Calculated properties

At the r2SCAN level, a substitutional Ru impurity at the Al site (Ru_Al) in ordered Sc0.125Al0.875N (Cm, no. 8) (atomically ordered alloy, substitution at the 2a Wyckoff site, 4 neighbouring N atoms, average site–N distance 1.91 Å) (remark: the spin is unsure) shows a Ru local moment for q = +3 (PAW sphere) of 1.13 Bohr magnetons, a Ru local moment for q = +2 (PAW sphere) of 0.66 Bohr magnetons, a Ru local moment for q = 0 (PAW sphere) of 0.67 Bohr magnetons, a Ru local moment for q = -2 (PAW sphere) of 2.15 Bohr magnetons and a Ru local moment for q = -3 (PAW sphere) of 1.44 Bohr magnetons.
At the r2SCAN level, Ru on Y's site in cubic Y2O3 (Ia-3) (on the 8a site with 6 O neighbours at a mean 2.28 Å) (remark: the spin is unsure) shows a Ru local moment for q = 0 (PAW sphere) of 0.88 Bohr magnetons, a Ru local moment for q = -3 (PAW sphere) of 1.94 Bohr magnetons and a Ru local moment for q = -4 (PAW sphere) of 1.10 Bohr magnetons.
According to r2SCAN, interstitial Ru (Ru_i) in ordered Ga0.125Al0.875N (Cm, no. 8) (atomically ordered alloy) (remark: the spin is unsure; a lower state may be missing) has a Ru local moment for q = +1 (PAW sphere) of 0.72 Bohr magnetons and a Ru local moment for q = -1 (PAW sphere) of 0.66 Bohr magnetons.
According to r2SCAN+rVV10, interstitial Ru (Ru_i) in wurtzite CdS (P6_3mc, no. 186) (remark: the spin is unsure; a lower state may be missing) has a Ru local moment for q = 0 (PAW sphere) of 1.68 Bohr magnetons.